DFT results

1. Ba2In5Ga3 (No. 21), Cd on the In site (site 2 of 4), 1 in 15: r2SCAN meta-GGA unit cell dimension a 6.833 Å, unit cell dimension b 6.802 Å, lattice constant c 11.64 Å, ⟨d⟩ from the doped site to its 4 NNs 2.927 Å, lattice volume change on a per-atom basis -0.461 %
2. LaPt3Sn (No. 99), neutral native La interstitial, 30-atom cell: mBEEF DOS within ~0.4 eV of EF 0.463 states/eV per atom
3. trisilver arsenate (No. 218), Pt on the Ag site, 1 in 12: DFT-LDA (remark: doubtful: it includes the strain energy of another functional's geometry) ΔE_sub 1.00 eV
4. (0001) palladium surface (No. 166), 13.6 Å film: r2SCAN meta-GGA DOS within ~0.2 eV of EF 2.151 states/eV per atom
5. Hf2VSnS8 (No. 10), nanosheet, 2 layers: r2SCAN+D3(BJ) calculated Eg 0.20 eV
6. MgSc2Ni (No. 123), neutral Sc antisite on the Ni site, 32-atom cell: r2SCAN+rVV10 DOS within ~0.4 eV of EF 0.773 states/eV per atom
7. anticotunnite dimagnesium silicide: HSE12s DOS within ~0.4 eV of EF 0.142 states/eV per atom
8. SrMgZn (No. 187), Cd on the Zn site, 1 in 12: HISS DOS within ~0.4 eV of EF 0.625 states/eV per atom
9. Y2ZnGeN4 (No. 6): r2SCAN meta-GGA calculated widest DOS gap near the Fermi level EF 1.021 eV, calculated HOMO-LUMO gap 1.021 eV
10. PdAgO3 (Cmmm), C substituting for O (3-fold site), 1 in 18: DFT (PBEsol) ΔE_sub 3.56 eV
11. Pt3SeS5, Al substituting for Pt (next to 6 S) in a sheet, 1 in 9: r2SCAN meta-GGA net spin magnetisation per cell 1 Bohr magnetons, maximum atom-resolved spin moment 0.182 Bohr magnetons
12. Ti2TaGe (No. 123): HSE06 hybrid DFT DOS within ~0.4 eV of EF 0.570 states/eV per atom
13. CrSb3S8 (R-3m), sheet, 2 layers: r2SCAN+rVV10 magnetization M 0.14 μB per atom
14. Ga2Al2NP3 (P3m1), C substituting for P (next to 1 Al and 3 Ga), 16.7% C: SCAN+rVV10 (remark: doubtful) net spin magnetisation per cell 0.152 Bohr magnetons, maximum atom-resolved spin moment 0.033 Bohr magnetons
15. CaMgAgInSe4 (No. 82): DFT (PBEsol) polycrystalline longitudinal sound velocity 3.606 km/s, S-wave velocity of the polycrystalline material 1.403 km/s, θD from elastic constants 154.8 K
16. Be2Ge2P3As (No. 5): DFT (PBEsol) calculated widest DOS gap near the Fermi level EF 0.639 eV, calculated HOMO-LUMO gap 0.639 eV
17. (110) CsFe2Se3 surface (No. 63), 14.8 Å film: HSE06 hybrid DFT DOS within ~0.2 eV of EF 0.253 states/eV per atom, spin polarisation of the electronic states near the Fermi level 99.53 %, maximum atom-resolved spin moment 2.639 Bohr magnetons
18. anatase (titanium(IV) oxide), La on the Ti site, 1 in 10: HSE06 hybrid DFT (remark: doubtful: it includes the strain energy of another functional's geometry) ΔE_sub 4.02 eV
19. Hf2ZrInC (P4/mmm), neutral H interstitial, 30-atom cell, from the pure elements: DFT (PBEsol) energy of formation -0.22 eV
20. 2H-MoTe2 (P63/mmc), Ag substituting for Mo, 1 in 8: r2SCAN+rVV10 unit cell dimension a 3.558 Å, lattice constant c 14.46 Å, ⟨d⟩ from the doped site to its 6 NNs 2.922 Å, lattice volume change on a per-atom basis 2.557 %
21. Sr2Pt2Sb3As (No. 38): PET-OMat-S (machine-learned potential) cell volume per atom 26.2 Å³ per atom
22. (010) CdZnS2 surface (No. 8), 9.8 Å film: DFT (PBEsol) VBM depth below vacuum 5.97 eV
23. Rh3Co7 (No. 187): LDA (VWN) DOS within ~0.4 eV of EF 1.271 states/eV per atom, spin polarisation of the electronic states near the Fermi level -8.21 %, maximum atom-resolved spin moment 1.730 Bohr magnetons
24. Cs2HOCl (No. 11): DFT (PBEsol) cell volume per atom 27.4 Å³ per atom